Calculated properties

When Sr2Al3Sn [R-3m, no. 166] is calculated with LDA, the E_f is -0.45 eV/atom. We ran HSE06 on K2CaCdSb2 [P-4m2, no. 115] and found that its E_f is -0.73 eV/atom. We ran rVV10 on SiCl3 [R-3, no. 148] and found that its E_f is -1.29 eV/atom. When Lu3CuO6 [P-1, no. 2] is calculated with HSE06, the E_f is -2.85 eV/atom. We ran WC on HfNi2P2 [I4/mmm] and found that its E_f is -0.84 eV/atom. When NbNi2Si2 [I4/mmm] is calculated with r2SCAN, the E_f is -0.60 eV/atom. When Hf3Ru2Ir [P4/mmm, no. 123] is calculated with PBEsol, the E_f is -0.79 eV/atom. When KNaLi2Be4Sb4 [C2/m] is calculated with mBEEF (remark: doubtful: it includes the strain energy of another functional's geometry), the E_f is -0.27 eV/atom. We ran SevenNet-l3i5 (machine-learned potential) on CuSnAsSe [R3m, no. 160] and found that its E_f is -0.18 eV/atom. When Hf3RuIn2 [P4/mmm, no. 123] is calculated with r2SCAN, the E_f is -0.39 eV/atom. When Sr2PtNi3 [R-3m] is calculated with BLYP (remark: doubtful: it includes the strain energy of another functional's geometry), the E_f is -0.35 eV/atom. We ran LDA on LaCu2Ga2 [I4/mmm, no. 139] and found that its E_f is -0.44 eV/atom. We ran optB86b-vdW on Sb2S2Te [R-3m, no. 166] and found that its E_f is -0.23 eV/atom. When Hf2VS2Se3Te [Cm, no. 8] is calculated with HSE06+D3(BJ), the E_f is -1.15 eV/atom. We ran PBEsol on Ba2HfO4 [Pbam] and found that its E_f is -3.09 eV/atom. When Cd2SnPbSb4 [I-4, no. 82] is calculated with HSE06, the E_f is -0.05 eV/atom.